{"formula": "amorphous Ta2O5 with 4.7 OH per nm²", "case": "N atom (in C4H14N2OZr; bonded to 2 C and Zr; accepting an H bond from O) of the adsorbed product of the step O-Zr(NMe2)3* + H2O → O-Zr(NMe2)2(OH)* + HNMe2 (earlier: Zr(NMe2)4 binds at O-H and loses NMe2 as HNMe2), coverage 0.79 per nm²", "xc": "r2SCAN on r2SCAN+rVV10 geometries", "remark": "one small patch, and a learned potential made the glass; the surface is metastable, as it has a lower form; one NMe2 had taken a further hydrogen beforehand, which the equation doesn't show; the product may have lower forms", "initial-state Bader charge of N (no core hole) [e]": -1.31, "atoms-in-molecules (AIM) charge on N with the core vacancy present and its charge counted [e]": -1.22, "adsorbate's uptake of Bader electrons in response to core ionisation (overstates the charge transfer)": 0.20}
{"formula": "am-HfO2 with a surface F concentration of 6.7 at./nm²", "case": "N atom (bonded to 3 Si, and to Hf of the surface) of intact adsorbed trisilylamine, coverage 0.84 per nm²", "xc": "r2SCAN on r2SCAN+rVV10 geometries", "remark": "one small patch, and a learned potential made the glass; the surface is metastable, as it has a lower form", "initial-state Bader charge of N (no core hole) [e]": -2.29, "atoms-in-molecules (AIM) charge on N with the core vacancy present and its charge counted [e]": -1.74, "adsorbate's uptake of Bader electrons in response to core ionisation (overstates the charge transfer)": 0.15}
{"formula": "hydroxylated monoclinic ZrO2(-111) surface (4.5 bridging OH/nm²)", "case": "N atom (bonded to 2 C and Ti; one of 2 alike) of intact adsorbed Ti(NMe2)4, coverage 0.75 per nm²", "xc": "r2SCAN on r2SCAN+rVV10 geometries", "remark": "a bond of the surface opens", "initial-state Bader charge of N (no core hole) [e]": -1.23, "atoms-in-molecules (AIM) charge on N with the core vacancy present and its charge counted [e]": -1.18, "adsorbate's uptake of Bader electrons in response to core ionisation (overstates the charge transfer)": 0.18, "max–min spread in initial-state N 1s chemical shifts among like atoms [eV]": 0.21}
{"formula": "pristine GaN (10-10) facet", "case": "surface N atom (bonded to 3 Ga, and to Si of the adsorbate; 0.1 Å above the adsorbate-free surface's top heavy atom) beside reacted SiH2I2 (split into H2ISi (on Ga and N) and I (on Ga)), coverage 1.01 per nm²", "xc": "r2SCAN on r2SCAN+rVV10 geometries", "remark": "other products may be lower", "initial-state Bader charge of N (no core hole) [e]": -1.88, "atoms-in-molecules (AIM) charge on N with the core vacancy present and its charge counted [e]": -1.51}
{"formula": "bare (0001) face of beta-Si3N4", "case": "surface N atom (bonded to 2 Si, and to Hf of the adsorbate; 0.2 Å below the adsorbate-free surface's top heavy atom; one of 3 alike) beside intact adsorbed Hf(NEtMe)4, coverage 0.67 per nm²", "xc": "r2SCAN on r2SCAN+rVV10 geometries", "remark": "the surface is metastable, as it has a lower form; partly dissociated, with a bond stretched by over 18%", "initial-state Bader charge of N (no core hole) [e]": -2.16, "atoms-in-molecules (AIM) charge on N with the core vacancy present and its charge counted [e]": -1.64, "max–min spread in initial-state N 1s chemical shifts among like atoms [eV]": 0.27}
{"formula": "zinc-blende ZnSe", "sg": "F-43m", "case": "N on Se's site next to interstitial H, charge 0, atom: N with 1 H at 1.03 Å and 3 Zn at 1.98 to 1.99 Å, part of the defect", "xc": "DFT (r2SCAN)", "ground-state partial charge on nitrogen from Bader analysis [e]": -1.36}
{"formula": "TiN(111), with a full layer of NH in the places of the next N", "case": "surface N atom (bonded to 3 Ti, and to Si of the adsorbate; 0.2 Å above the adsorbate-free surface's top heavy atom) beside the adsorbed product of the step N-H* + SiCl4 → N-SiCl3* + HCl, coverage 1.08 per nm²", "xc": "r2SCAN on r2SCAN+rVV10 geometries", "remark": "an idealized termination; the product may have lower forms", "initial-state Bader charge of N (no core hole) [e]": -1.92, "atoms-in-molecules (AIM) charge on N with the core vacancy present and its charge counted [e]": -1.55}
{"formula": "m-ZrO2(010) with TiN(001) top and bottom electrodes and 5.5 additional O atoms per nm²", "case": "N atom (bonded to 5 Ti at 2.00 to 2.33 Å; 2.9 Å from the defect's centre; in the electrode's outer plane) at interstitial Cl (2.3 Å into the monoclinic ZrO2(010) from the electrode's outer plane) in a stack", "xc": "DFT (r2SCAN)", "remark": "one small model of the interface", "ground-state atoms-in-molecules (AIM) charge on N [e]": -1.62}
{"formula": "aluminum nitride (AlN)", "case": "aluminum-site yttrium adjacent to the aluminum vacancy, charge -3, atom: N with 3 Al at 1.77 to 2.13 Å and 1 Y at 2.08 Å, 2.1 Å from the defect", "xc": "DFT (r2SCAN)", "ground-state partial charge on nitrogen from Bader analysis [e]": -2.23, "defect-induced change in the Bader charge on nitrogen [e]": 0.17}
{"formula": "(0001)-oriented hexagonal La2O3 with a hydroxylated surface carrying 10.0 OH sites per nm²", "case": "N atom (in C7H11NZr; bonded to 2 C and Zr; accepting an H bond from O) of the adsorbed product of the step O-H* + O-Zr(C5H5)(NMe2)2* → (O)2Zr(C5H5)(NMe2)* + HNMe2 (earlier: ZrCp(NMe2)3 binds at O-H and loses NMe2 as HNMe2), coverage 0.83 per nm²", "xc": "r2SCAN on r2SCAN+rVV10 geometries", "remark": "one of several forms of this termination; the surface is metastable, as it has a lower form; the product may have lower forms; a little less sure, as it converged slowly", "atoms-in-molecules (AIM) charge on N with the core vacancy present and its charge counted [e]": -1.21, "adsorbate's uptake of Bader electrons in response to core ionisation (overstates the charge transfer)": 0.20}
{"formula": "bare Cu(111)", "case": "N atom (in C8H24N4Ta; bonded to 2 C and Ta; one of 4 alike) of the adsorbed product of the step Ta(NMe2)5 → Ta(NMe2)4* + NMe2*, coverage 1.14 per nm²", "xc": "r2SCAN on r2SCAN+rVV10 geometries", "remark": "the product may have lower forms; the hole is probably overscreened in this small cell", "atoms-in-molecules (AIM) charge on N with the core vacancy present and its charge counted [e]": -1.21, "adsorbate's uptake of Bader electrons in response to core ionisation (overstates the charge transfer)": 0.71}
{"formula": "clean Ge(100)-p(2×2) with buckled dimers", "case": "N atom (in C6H18N3Sn; bonded to 2 C and Sn) of the adsorbed product of the step Sn(NMe2)4 → Sn(NMe2)3* + NMe2*, coverage 0.78 per nm²", "xc": "r2SCAN on r2SCAN+rVV10 geometries", "remark": "the product may have lower forms", "initial-state Bader charge of N (no core hole) [e]": -1.27, "atoms-in-molecules (AIM) charge on N with the core vacancy present and its charge counted [e]": -1.19, "adsorbate's uptake of Bader electrons in response to core ionisation (overstates the charge transfer)": 0.40}